Relaxed structures from a DFT study of Li on Al's site next to Mg on Al's site in AlN (P63mc)

They can include metastable forms and reference structures, such as a clean host or a free molecule. Learned potentials proposed many of the starting structures, and made any amorphous part.

A periodic cell (Al148LiMgN150, net moment 3 μB), relaxed in HSE06:
300
Lattice="15.5237 0 0 -7.7618 13.4439 0 0 0 14.9044" pbc="T T T"
Al 6.21 1.791 0.002
Al 9.298 1.802 0.013
Al 4.659 4.482 0.001
Al 7.761 4.484 0.002
Al 3.106 7.172 0.001
Al 6.21 7.17 0
Al -4.656 9.859 -0.001
Al -1.551 9.861 0
Al 1.551 9.861 0.002
Al 4.659 9.858 0.002
Al -3.103 12.548 0
Al 0.003 12.549 0.002
Al 3.105 12.529 0.012
N 0.044 1.8 1.879
N 3.11 1.794 1.895
N 6.185 1.794 1.898
N 9.207 1.858 1.874
N 12.55 1.868 1.873
N -1.524 4.516 1.879
N 1.559 4.485 1.897
N 4.656 4.484 1.898
N 7.748 4.505 1.899
N 10.858 4.491 1.883
N -3.105 7.173 1.897
N 0.003 7.174 1.895
N 3.106 7.168 1.898
N 6.209 7.17 1.898
N 9.313 7.174 1.897
N 1.541 9.837 1.897
N 4.671 9.835 1.899
N -4.657 9.859 1.897
N -1.556 9.858 1.899
N 7.765 9.856 1.897
N 3.107 12.422 1.873
N -6.207 12.546 1.897
N -3.107 12.545 1.899
N -0.002 12.547 1.901
N 6.214 12.536 1.882
Mg 10.89 0.91 2.42
Al 14.008 0.9 2.393
Al 12.44 3.615 2.393
Al 1.569 0.894 2.476
Al 4.653 0.894 2.482
Al 7.749 0.907 2.477
Al 0.008 3.59 2.467
Al 3.109 3.585 2.479
Al 6.208 3.585 2.478
Al 9.294 3.592 2.475
Al -1.546 6.29 2.476
Al 1.554 6.277 2.479
Al 4.658 6.274 2.482
Al 7.758 6.282 2.483
Al 10.864 6.278 2.475
Al -3.106 8.965 2.483
Al -0.004 8.961 2.482
Al 3.104 8.962 2.478
Al 6.214 8.956 2.483
Al 9.316 8.964 2.48
Al -4.655 11.649 2.483
Al 1.555 11.635 2.477
Al 4.652 11.63 2.475
Al 7.764 11.647 2.475
Al -1.551 11.652 2.483
N 14.182 0.777 4.304
N 12.421 3.828 4.304
N 1.568 0.893 4.379
N 4.65 0.892 4.383
N 7.733 0.894 4.384
N 0.006 3.589 4.377
N 3.105 3.584 4.381
N 6.203 3.585 4.382
N 9.298 3.594 4.388
N -1.547 6.289 4.379
N 1.551 6.275 4.381
N 4.656 6.273 4.382
N 7.759 6.279 4.385
N 10.86 6.287 4.378
N -3.107 8.963 4.382
N -0.007 8.959 4.383
N 3.101 8.957 4.382
N 6.213 8.958 4.385
N 9.316 8.964 4.38
N -4.658 11.649 4.382
N -1.557 11.649 4.384
N 1.536 11.628 4.384
N 4.657 11.633 4.387
N 7.769 11.639 4.378
N 10.729 0.817 4.494
Li 12.403 1.783 4.855
Al 0.064 1.824 5
Al 3.116 1.795 4.973
Al 6.194 1.793 4.97
Al 9.244 1.817 5.005
Al -1.493 4.521 5
Al 1.565 4.489 4.968
Al 4.656 4.483 4.968
Al 7.745 4.49 4.97
Al 10.801 4.514 4.998
Al -3.107 7.175 4.97
Al 0.008 7.179 4.973
Al 3.105 7.169 4.968
Al 6.206 7.168 4.971
Al 9.304 7.179 4.971
Al 1.545 9.845 4.97
Al 4.656 9.84 4.97
Al 7.764 9.846 4.971
Al -4.657 9.859 4.969
Al -1.555 9.86 4.968
Al -6.206 12.543 4.97
Al -3.106 12.545 4.968
Al -0.003 12.546 4.968
Al 3.09 12.475 5.005
Al 6.205 12.475 4.998
N 0.005 1.796 6.874
N 3.102 1.793 6.868
N 6.202 1.793 6.869
N 9.293 1.803 6.889
N 12.418 1.792 6.882
N -1.547 4.484 6.874
N 1.551 4.481 6.865
N 4.654 4.481 6.866
N 7.756 4.484 6.869
N 10.858 4.485 6.875
N -3.106 7.169 6.866
N -0.001 7.168 6.868
N 3.103 7.168 6.866
N 6.207 7.169 6.868
N 9.313 7.171 6.867
N -4.659 9.858 6.866
N -1.554 9.857 6.867
N 1.549 9.852 6.869
N 4.657 9.852 6.869
N 7.762 9.857 6.867
N -6.211 12.547 6.866
N -3.107 12.547 6.867
N -0.002 12.546 6.869
N 3.103 12.525 6.889
N 6.208 12.539 6.874
Al 10.871 0.899 7.424
Al 13.955 0.902 7.438
Al 12.416 3.568 7.438
Al 1.555 0.892 7.461
Al 4.655 0.894 7.456
Al 7.751 0.893 7.464
Al 0.003 3.587 7.468
Al 3.105 3.585 7.455
Al 6.205 3.585 7.455
Al 9.305 3.589 7.47
Al -1.554 6.279 7.461
Al 1.552 6.274 7.455
Al 4.655 6.273 7.454
Al 7.759 6.275 7.456
Al 10.865 6.278 7.46
Al -3.106 8.964 7.454
Al -0.003 8.962 7.456
Al 3.102 8.959 7.455
Al 6.209 8.96 7.456
Al 9.314 8.963 7.456
Al 1.544 11.644 7.464
Al 4.655 11.642 7.47
Al 7.765 11.648 7.46
Al -4.657 11.65 7.454
Al -1.555 11.65 7.453
N 10.861 0.893 9.34
N 13.975 0.894 9.346
N 12.418 3.589 9.346
N -3.106 8.963 9.35
N -1.555 11.65 9.349
N -4.658 11.65 9.35
N 1.554 0.895 9.353
N 4.655 0.895 9.351
N 7.756 0.894 9.357
N 0.001 3.586 9.357
N 3.104 3.585 9.351
N 6.207 3.585 9.351
N 9.311 3.588 9.36
N -1.553 6.276 9.353
N 1.552 6.273 9.351
N 4.656 6.273 9.351
N 7.761 6.275 9.351
N 10.865 6.277 9.353
N -0.002 8.962 9.351
N 3.104 8.961 9.351
N 6.21 8.961 9.351
N 9.314 8.963 9.351
N 1.548 11.648 9.357
N 4.658 11.648 9.36
N 7.764 11.649 9.353
Al -0.002 1.79 9.936
Al 3.106 1.793 9.939
Al 6.207 1.793 9.94
Al 9.316 1.788 9.936
Al 12.414 1.79 9.921
Al -1.556 4.481 9.936
Al 1.554 4.483 9.94
Al 4.657 4.482 9.939
Al 7.758 4.482 9.94
Al 10.867 4.482 9.936
Al -3.106 7.172 9.939
Al 0.001 7.171 9.939
Al 3.105 7.17 9.939
Al 6.208 7.17 9.938
Al 9.312 7.171 9.939
Al -4.657 9.859 9.938
Al -1.553 9.859 9.938
Al 1.552 9.857 9.94
Al 4.656 9.855 9.94
Al 7.761 9.857 9.939
Al -6.208 12.546 9.939
Al -3.105 12.547 9.938
Al -0.003 12.546 9.94
Al 6.21 12.548 9.936
Al 3.102 12.551 9.936
N 0.003 1.793 11.832
N 3.107 1.794 11.833
N 6.208 1.794 11.834
N 9.316 1.791 11.835
N 12.418 1.792 11.83
N -1.551 4.484 11.832
N 1.555 4.483 11.834
N 4.657 4.482 11.835
N 7.758 4.483 11.833
N 10.867 4.484 11.831
N -3.105 7.173 11.833
N 0.002 7.171 11.833
N 3.105 7.17 11.835
N 6.209 7.17 11.834
N 9.313 7.171 11.834
N -4.657 9.859 11.834
N -1.553 9.859 11.834
N 1.553 9.857 11.834
N 4.657 9.855 11.833
N 7.762 9.857 11.834
N -6.208 12.546 11.833
N -3.105 12.547 11.834
N -0.003 12.546 11.832
N 6.212 12.546 11.831
N 3.104 12.551 11.835
Al 1.556 0.895 12.416
Al 4.659 0.896 12.421
Al 7.762 0.895 12.419
Al 10.867 0.897 12.437
Al 13.972 0.896 12.413
Al 0.002 3.587 12.413
Al 3.107 3.585 12.421
Al 6.21 3.585 12.423
Al 9.312 3.585 12.414
Al 12.418 3.586 12.413
Al -1.552 6.278 12.416
Al 1.553 6.276 12.421
Al 4.657 6.274 12.422
Al 7.761 6.274 12.421
Al 10.866 6.276 12.418
Al -3.104 8.964 12.421
Al 0 8.965 12.421
Al 3.104 8.963 12.423
Al 6.209 8.962 12.421
Al 9.314 8.963 12.421
Al 7.763 11.65 12.418
Al -4.655 11.651 12.421
Al -1.552 11.652 12.423
Al 1.551 11.652 12.419
Al 4.656 11.65 12.414
N 1.562 0.893 14.311
N 4.658 0.895 14.316
N 7.756 0.893 14.309
N 10.872 0.899 14.345
N 13.984 0.892 14.309
N 0.006 3.589 14.31
N 3.107 3.585 14.318
N 6.21 3.585 14.32
N 9.311 3.594 14.304
N 12.422 3.598 14.31
N -1.55 6.283 14.311
N 1.554 6.276 14.318
N 4.658 6.274 14.319
N 7.761 6.277 14.317
N 10.866 6.281 14.314
N -3.105 8.965 14.318
N -0.001 8.964 14.316
N 3.105 8.963 14.32
N 6.212 8.961 14.317
N 9.316 8.964 14.318
N 1.546 11.648 14.309
N 4.663 11.644 14.304
N 7.768 11.648 14.314
N -4.655 11.651 14.318
N -1.553 11.651 14.319
Al 0.014 1.795 14.885
Al 3.11 1.792 14.901
Al 12.439 1.804 14.902
Al -1.543 4.492 14.885
Al 1.557 4.484 14.902
Al 10.859 4.486 14.886
Al -3.104 7.173 14.901
Al 0.002 7.175 14.901
Al 9.313 7.172 14.902
Al 7.762 9.857 14.902
Al -6.207 12.547 14.9
Al 6.209 12.539 14.886

A periodic cell (Al148LiMgN150, charge -1, net moment 2 μB), relaxed in HSE06:
300
Lattice="15.5237 0 0 -7.7618 13.4439 0 0 0 14.9044" pbc="T T T"
Al 0.001 1.794 0
Al 3.105 1.794 0
Al 6.209 1.793 0.001
Al 9.313 1.792 0
Al 12.419 1.791 0
Al 1.553 4.481 0
Al 4.657 4.482 0
Al 7.758 4.479 0.001
Al 0.001 7.17 -0.001
Al 3.104 7.171 0.001
Al 6.205 7.168 0.001
Al 1.552 9.859 0.002
Al 4.655 9.859 -0.001
Al -3.105 12.549 -0.001
Al -0.001 12.548 0.002
Al 3.103 12.548 0.002
Al 6.208 12.549 0
N 0.001 1.794 1.898
N 3.105 1.794 1.898
N 6.21 1.793 1.897
N 9.313 1.79 1.895
N 12.419 1.791 1.897
N -1.55 4.48 1.895
N 1.554 4.482 1.898
N 4.657 4.482 1.895
N 7.761 4.48 1.897
N 10.868 4.474 1.893
N -3.098 7.173 1.894
N 0.003 7.171 1.896
N 3.105 7.172 1.897
N 6.207 7.171 1.897
N 9.311 7.169 1.889
N -4.652 9.864 1.894
N -1.55 9.861 1.896
N 1.553 9.86 1.899
N 4.654 9.86 1.895
N 7.756 9.865 1.893
N 0 12.549 1.899
N 3.103 12.548 1.898
N 6.207 12.55 1.897
N -6.21 12.551 1.895
N -3.103 12.551 1.896
Al 1.554 0.898 2.485
Al 4.659 0.9 2.485
Al 7.762 0.899 2.488
Al 10.865 0.897 2.485
Al 13.971 0.897 2.484
Al 0.002 3.586 2.485
Al 3.108 3.588 2.487
Al 6.21 3.587 2.49
Al 9.312 3.584 2.484
Al 12.42 3.583 2.482
Al -1.549 6.273 2.48
Al 1.555 6.275 2.485
Al 4.659 6.275 2.49
Al 7.757 6.272 2.487
Al 10.869 6.271 2.46
Al -3.103 8.964 2.477
Al 0.001 8.963 2.484
Al 3.106 8.963 2.488
Al 6.207 8.962 2.484
Al 9.312 8.967 2.46
Al -4.657 11.656 2.48
Al -1.552 11.653 2.484
Al 1.552 11.652 2.486
Al 4.656 11.651 2.485
Al 7.76 11.654 2.482
N 1.554 0.899 4.382
N 4.657 0.898 4.38
N 7.762 0.897 4.383
N 10.868 0.896 4.379
N 13.973 0.898 4.379
N 0.002 3.586 4.382
N 3.106 3.586 4.383
N 6.207 3.586 4.378
N 9.319 3.582 4.371
N 12.425 3.582 4.376
N -1.546 6.272 4.375
N 1.554 6.274 4.38
N 4.656 6.273 4.378
N 7.763 6.275 4.393
N 10.876 6.269 4.358
N -3.103 8.965 4.372
N 0 8.964 4.381
N 3.105 8.964 4.383
N 6.208 8.969 4.371
N 9.314 8.975 4.358
N -4.657 11.659 4.375
N -1.552 11.652 4.381
N 1.552 11.652 4.383
N 4.656 11.654 4.379
N 7.762 11.659 4.376
Al 9.32 7.174 4.9
Al 0.001 1.794 4.968
Al 3.107 1.796 4.97
Al 6.211 1.799 4.975
Al 9.315 1.796 4.976
Al 12.419 1.791 4.967
Al -1.551 4.481 4.968
Al 1.556 4.483 4.97
Al 4.663 4.486 4.976
Al 7.766 4.476 5.011
Al 10.866 4.475 4.957
Al -3.1 7.17 4.952
Al 0.003 7.17 4.966
Al 3.11 7.169 4.975
Al 6.206 7.178 5.011
Al -4.656 9.864 4.952
Al -1.553 9.859 4.968
Al 1.554 9.859 4.971
Al 4.66 9.859 4.976
Al 7.755 9.863 4.957
Al -6.21 12.55 4.968
Al 3.105 12.549 4.97
Al 6.208 12.549 4.967
Al -3.104 12.551 4.966
Al 0 12.55 4.971
N 10.877 4.457 6.848
N -3.082 7.175 6.843
N 9.536 7.299 6.798
N -4.642 9.878 6.843
N 7.745 9.882 6.848
N 0 1.793 6.866
N 3.102 1.793 6.867
N 6.199 1.774 6.867
N 9.329 1.769 6.869
N 12.423 1.785 6.863
N 7.776 4.373 6.857
N -1.55 4.479 6.867
N 1.551 4.48 6.867
N 4.655 4.481 6.87
N 0 7.172 6.862
N 3.083 7.171 6.867
N 6.122 7.238 6.857
N -1.553 9.859 6.865
N 1.549 9.86 6.867
N 4.643 9.885 6.869
N -3.104 12.548 6.862
N -0.001 12.545 6.867
N 3.103 12.547 6.866
N -6.211 12.551 6.867
N 6.204 12.556 6.863
Al 7.763 0.9 7.449
Al 6.226 3.587 7.446
Li 7.666 6.219 7.355
Al 4.666 6.289 7.446
Al 3.107 8.963 7.449
Al 1.552 0.9 7.454
Al 4.655 0.895 7.454
Al 10.871 0.89 7.454
Al 13.972 0.898 7.454
Al 0.002 3.584 7.454
Al 3.11 3.589 7.454
Al 9.306 3.577 7.45
Al 12.423 3.572 7.455
Al 10.945 6.217 7.478
Al -1.54 6.271 7.455
Al 1.55 6.274 7.454
Al -3.108 8.962 7.451
Al 0 8.963 7.452
Al 6.198 8.961 7.45
Al 9.304 9.06 7.478
Al -4.653 11.665 7.455
Al -1.553 11.652 7.452
Al 1.552 11.652 7.451
Al 4.653 11.659 7.454
Al 7.752 11.663 7.455
N 10.993 6.195 9.314
N -3.108 8.962 9.349
N 9.308 9.113 9.314
N 1.551 0.901 9.352
N 4.651 0.892 9.352
N 7.762 0.89 9.352
N 10.872 0.888 9.355
N 13.973 0.898 9.352
N 0.003 3.583 9.352
N 3.1 3.583 9.353
N 6.187 3.552 9.352
N 9.328 3.565 9.358
N 12.436 3.557 9.352
N -1.524 6.272 9.35
N 1.545 6.272 9.352
N 4.616 6.272 9.352
N -0.001 8.964 9.351
N 3.099 8.967 9.352
N 6.198 8.985 9.358
N -4.645 11.678 9.35
N -1.553 11.651 9.351
N 1.551 11.651 9.351
N 4.652 11.661 9.355
N 7.746 11.681 9.352
N 7.643 6.206 9.502
Al -0.001 1.793 9.937
Al 3.104 1.793 9.936
Al 6.202 1.778 9.935
Al 9.32 1.782 9.936
Al 12.423 1.783 9.941
Al 7.748 4.408 9.931
Al -1.552 4.479 9.933
Al 1.552 4.481 9.936
Al 4.656 4.482 9.93
Al 10.885 4.467 9.938
Al -3.088 7.156 9.934
Al 0.005 7.172 9.94
Al 3.087 7.172 9.935
Al 6.138 7.196 9.931
Mg 9.36 7.198 9.899
Al -4.662 9.881 9.934
Al -1.557 9.857 9.935
Al 1.549 9.861 9.936
Al 4.65 9.87 9.936
Al 7.758 9.883 9.938
Al -0.001 12.545 9.936
Al 3.101 12.546 9.94
Al -6.212 12.551 9.933
Al -3.101 12.552 9.94
Al 6.202 12.557 9.941
N -0.001 1.793 11.836
N 3.104 1.792 11.836
N 6.207 1.786 11.836
N 9.314 1.786 11.837
N 12.419 1.788 11.84
N -1.551 4.48 11.835
N 1.551 4.482 11.836
N 4.654 4.48 11.834
N 7.759 4.467 11.838
N 10.871 4.473 11.842
N -3.102 7.169 11.838
N 0 7.172 11.839
N 3.097 7.172 11.836
N 6.195 7.175 11.838
N -4.658 9.863 11.838
N -1.554 9.858 11.834
N 1.549 9.86 11.835
N 4.65 9.863 11.837
N 7.756 9.868 11.842
N -3.104 12.548 11.839
N -0.002 12.545 11.835
N 3.101 12.546 11.839
N -6.21 12.55 11.835
N 6.205 12.551 11.84
N 9.307 7.167 11.949
Al 1.552 0.897 12.42
Al 4.655 0.895 12.422
Al 7.76 0.894 12.42
Al 10.866 0.895 12.423
Al 13.971 0.897 12.424
Al 0 3.586 12.42
Al 3.104 3.585 12.419
Al 6.204 3.581 12.419
Al 9.317 3.583 12.419
Al 12.42 3.583 12.421
Al -1.554 6.274 12.42
Al 1.55 6.274 12.422
Al 4.65 6.273 12.419
Al 7.76 6.273 12.42
Al 10.858 6.273 12.426
Al -3.11 8.96 12.416
Al -0.003 8.963 12.42
Al 3.102 8.964 12.42
Al 6.208 8.967 12.419
Al 9.309 8.957 12.426
Al -1.554 11.65 12.42
Al -4.659 11.651 12.42
Al 1.55 11.651 12.422
Al 4.655 11.652 12.423
Al 7.76 11.654 12.421
N 1.552 0.898 14.318
N 4.656 0.897 14.32
N 7.76 0.894 14.318
N 10.866 0.895 14.32
N 13.972 0.897 14.321
N 0.001 3.585 14.318
N 3.103 3.585 14.317
N 6.205 3.581 14.317
N 9.312 3.583 14.319
N 12.423 3.581 14.319
N -1.548 6.273 14.319
N 1.552 6.273 14.32
N 4.651 6.273 14.317
N 7.744 6.264 14.328
N 10.878 6.266 14.334
N -3.104 8.964 14.318
N 0 8.963 14.319
N 3.102 8.963 14.318
N 6.206 8.963 14.319
N 9.312 8.977 14.334
N -4.657 11.657 14.319
N -1.552 11.652 14.319
N 1.551 11.651 14.32
N 4.655 11.653 14.32
N 7.76 11.658 14.319
Al -1.552 4.481 14.903
Al 10.868 4.477 14.902
Al -3.102 7.169 14.901
Al 9.308 7.167 14.876
Al -4.657 9.863 14.902
Al -1.553 9.859 14.903
Al 7.758 9.863 14.902
Al -6.21 12.55 14.903

A periodic cell (Al148LiMgN150, charge -2, net moment 1 μB), relaxed in HSE06:
300
Lattice="15.5237 0 0 -7.7618 13.4439 0 0 0 14.9044" pbc="T T T"
Al 0 1.793 0.002
Al 3.104 1.793 0.002
Al 6.209 1.793 0.002
Al 9.313 1.795 0
Al 12.418 1.793 0.001
Al 1.552 4.481 0.002
Al 4.657 4.482 -0.001
Al 7.759 4.484 -0.001
Al -0.001 7.17 0
Al 3.105 7.17 0.002
Al 6.21 7.167 -0.001
Al -1.556 9.857 -0.001
Al 1.552 9.858 0.003
Al 4.658 9.857 0
Al -3.106 12.547 0
Al -0.001 12.548 0.003
Al 3.104 12.548 0.003
Al 6.209 12.547 0.001
N 0 1.793 1.899
N 3.104 1.793 1.898
N 6.21 1.792 1.897
N 9.313 1.791 1.895
N 12.419 1.791 1.897
N -1.551 4.48 1.894
N 1.553 4.481 1.898
N 4.656 4.481 1.893
N 7.761 4.482 1.893
N 10.867 4.478 1.891
N -3.102 7.171 1.892
N 0.002 7.171 1.897
N 3.105 7.171 1.897
N 6.209 7.169 1.893
N 9.311 7.169 1.875
N -4.655 9.861 1.892
N -1.551 9.86 1.896
N 1.553 9.859 1.9
N 4.655 9.859 1.895
N 7.759 9.862 1.891
N -6.21 12.55 1.894
N -3.104 12.549 1.897
N 0 12.548 1.9
N 3.104 12.548 1.899
N 6.208 12.549 1.897
Al 1.553 0.896 2.487
Al 4.659 0.898 2.487
Al 7.762 0.9 2.49
Al 10.864 0.899 2.487
Al 13.97 0.896 2.486
Al -0.001 3.586 2.487
Al 3.108 3.587 2.489
Al 6.213 3.59 2.491
Al 9.311 3.589 2.487
Al 12.416 3.587 2.484
Al -1.555 6.274 2.483
Al 1.555 6.275 2.487
Al 4.663 6.275 2.491
Al 7.766 6.277 2.503
Al 10.859 6.276 2.478
Al -3.107 8.962 2.483
Al -0.001 8.962 2.487
Al 3.108 8.961 2.49
Al 6.211 8.958 2.487
Al 9.312 8.955 2.478
Al -4.658 11.65 2.483
Al 4.658 11.649 2.487
Al 7.762 11.648 2.484
Al -1.553 11.651 2.487
Al 1.552 11.652 2.489
N 1.552 0.898 4.383
N 4.657 0.897 4.381
N 7.762 0.898 4.385
N 10.867 0.896 4.381
N 13.972 0.897 4.381
N 0.001 3.585 4.383
N 3.103 3.584 4.383
N 6.204 3.585 4.375
N 9.318 3.582 4.37
N 12.424 3.583 4.376
N -1.547 6.272 4.375
N 1.553 6.273 4.381
N 4.654 6.27 4.375
N 7.767 6.277 4.394
N 10.873 6.271 4.364
N -3.102 8.965 4.374
N 0.001 8.963 4.382
N 3.106 8.963 4.385
N 6.209 8.968 4.37
N 9.315 8.97 4.364
N -4.656 11.658 4.375
N -1.551 11.652 4.382
N 1.552 11.652 4.385
N 4.657 11.653 4.381
N 7.762 11.657 4.376
Al 0 1.793 4.971
Al 3.106 1.794 4.972
Al 6.21 1.801 4.979
Al 9.315 1.803 4.98
Al 12.418 1.795 4.971
Al -1.555 4.483 4.971
Al 1.554 4.483 4.972
Al 4.663 4.485 4.977
Al 7.764 4.485 5.019
Al 10.862 4.485 4.966
Al -3.108 7.168 4.969
Al 0 7.169 4.971
Al 3.112 7.167 4.979
Al 6.213 7.171 5.019
Al 9.324 7.176 5.028
Al -4.661 9.857 4.969
Al -1.556 9.857 4.973
Al 1.555 9.857 4.974
Al 4.666 9.855 4.98
Al 7.762 9.854 4.966
Al -6.209 12.545 4.971
Al -3.106 12.549 4.971
Al 3.107 12.549 4.973
Al 6.211 12.546 4.97
Al 0 12.551 4.974
N 0 1.793 6.868
N 3.1 1.791 6.869
N 6.194 1.771 6.869
N 9.33 1.771 6.872
N 12.425 1.788 6.866
N 7.762 4.359 6.855
N -1.548 4.478 6.868
N 1.549 4.478 6.869
N 4.647 4.476 6.871
N 10.877 4.465 6.85
N -3.061 7.174 6.851
N 0.005 7.17 6.865
N 3.078 7.168 6.869
N 6.103 7.232 6.855
N 9.441 7.244 6.862
N -4.632 9.896 6.851
N -1.547 9.862 6.868
N 1.552 9.861 6.87
N 4.646 9.884 6.872
N 7.753 9.877 6.85
N 0.001 12.547 6.87
N 3.105 12.548 6.868
N -6.21 12.554 6.868
N -3.102 12.552 6.865
N 6.208 12.555 6.866
Li 7.78 6.285 7.281
Al 7.762 0.905 7.449
Al 6.225 3.588 7.445
Al 9.303 3.594 7.445
Al 4.667 6.286 7.445
Al 10.88 6.278 7.447
Al 6.211 8.949 7.445
Al -3.113 8.958 7.444
Al 3.112 8.959 7.449
Al 9.324 8.973 7.447
Al 1.551 0.896 7.456
Al 4.654 0.894 7.455
Al 10.871 0.895 7.455
Al 13.972 0.897 7.455
Al -0.001 3.584 7.456
Al 3.108 3.587 7.455
Al 12.414 3.586 7.455
Al -1.546 6.275 7.457
Al 1.548 6.273 7.455
Al 0 8.961 7.452
Al 7.76 11.647 7.454
Al -4.653 11.657 7.457
Al -1.554 11.652 7.452
Al 1.554 11.653 7.452
Al 4.658 11.657 7.455
N 11.004 6.195 9.306
N -3.102 8.965 9.349
N 9.314 9.121 9.306
N 1.55 0.901 9.354
N 4.65 0.891 9.355
N 7.762 0.89 9.354
N 10.872 0.887 9.356
N 13.973 0.897 9.354
N 6.181 3.546 9.354
N 0.003 3.581 9.354
N 3.097 3.581 9.355
N 9.327 3.565 9.357
N 12.438 3.556 9.353
N -1.518 6.271 9.354
N 1.545 6.271 9.355
N 4.609 6.269 9.353
N 0.002 8.964 9.353
N 3.099 8.966 9.354
N 6.198 8.984 9.357
N -4.643 11.683 9.354
N -1.55 11.652 9.353
N 1.552 11.652 9.353
N 4.652 11.661 9.356
N 7.746 11.683 9.353
N 7.63 6.198 9.535
Mg 9.351 7.191 9.843
Al -0.001 1.792 9.937
Al 3.103 1.792 9.937
Al 6.201 1.777 9.935
Al 9.32 1.786 9.933
Al 12.422 1.785 9.94
Al 7.745 4.406 9.924
Al -1.554 4.481 9.932
Al 1.551 4.481 9.937
Al 4.656 4.481 9.93
Al 10.885 4.477 9.924
Al -3.091 7.154 9.923
Al 0.005 7.172 9.94
Al 3.087 7.171 9.935
Al 6.136 7.194 9.924
Al -4.664 9.879 9.923
Al -1.558 9.856 9.932
Al 1.551 9.86 9.935
Al 4.654 9.868 9.933
Al 7.767 9.877 9.924
Al -6.211 12.547 9.932
Al 0 12.546 9.935
Al 3.103 12.547 9.94
Al -3.101 12.552 9.94
Al 6.205 12.555 9.94
N -0.001 1.792 11.838
N 3.103 1.791 11.838
N 6.206 1.784 11.838
N 9.314 1.785 11.837
N 12.42 1.787 11.841
N -1.551 4.48 11.836
N 1.55 4.481 11.838
N 4.653 4.479 11.836
N 7.757 4.462 11.837
N 10.871 4.472 11.836
N -3.098 7.17 11.834
N 0.002 7.172 11.841
N 3.095 7.172 11.838
N 6.19 7.176 11.837
N -4.654 9.865 11.834
N -1.551 9.86 11.835
N 1.55 9.86 11.837
N 4.65 9.864 11.837
N 7.756 9.868 11.836
N -3.102 12.548 11.841
N 0 12.545 11.837
N 3.102 12.546 11.84
N -6.21 12.55 11.836
N 6.205 12.551 11.84
N 9.308 7.167 11.929
Al 1.552 0.895 12.42
Al 4.656 0.894 12.423
Al 7.761 0.895 12.42
Al 10.866 0.895 12.422
Al 13.971 0.896 12.424
Al -0.002 3.585 12.42
Al 3.104 3.585 12.419
Al 6.206 3.581 12.418
Al 9.318 3.585 12.413
Al 12.417 3.585 12.417
Al -1.556 6.275 12.417
Al 1.55 6.274 12.423
Al 4.651 6.273 12.418
Al 7.763 6.275 12.402
Al 10.855 6.276 12.409
Al -3.111 8.959 12.411
Al -0.003 8.963 12.42
Al 3.103 8.963 12.42
Al 6.211 8.966 12.413
Al 9.311 8.952 12.409
Al -4.658 11.648 12.417
Al -1.553 11.649 12.42
Al 7.761 11.65 12.417
Al 1.551 11.651 12.422
Al 4.656 11.651 12.422
N 1.552 0.898 14.319
N 4.655 0.896 14.321
N 7.761 0.894 14.319
N 10.866 0.895 14.32
N 13.972 0.897 14.322
N 0.001 3.584 14.319
N 3.102 3.584 14.318
N 6.205 3.58 14.317
N 9.313 3.583 14.316
N 12.422 3.581 14.317
N -1.549 6.273 14.318
N 1.551 6.273 14.321
N 4.65 6.273 14.317
N 7.744 6.264 14.315
N 10.878 6.266 14.321
N -3.104 8.963 14.315
N 0 8.964 14.32
N 3.102 8.963 14.319
N 6.206 8.963 14.316
N 9.313 8.977 14.321
N -4.657 11.656 14.318
N -1.552 11.652 14.32
N 1.551 11.651 14.321
N 4.655 11.652 14.32
N 7.759 11.657 14.317
Al -1.554 4.481 14.903
Al 10.866 4.482 14.9
Al -3.107 7.168 14.9
Al 9.309 7.167 14.869
Al -4.66 9.858 14.9
Al 7.762 9.859 14.9
Al -6.21 12.547 14.903
